DFT results

Task: estimate the LDA result for the AlHf2Ni4Zn(10-10) surface (No. 164) (thickness t = 10.5 Å).
Answer: electronic DOS in a window of about ±0.2 eV centered on the Fermi energy 0.576 states/eV per atom

Q: What does r2SCAN give for Au_Pt in filled skutterudite Ge12Pt4Sr (12.5% Au substitution)?
A: The lattice parameter along the a axis is 8.701 Å, the average distance from the dopant site to its 6 nearest neighbors is 2.597 Å and the ΔV/V (per-atom volumes) is 0.620 %.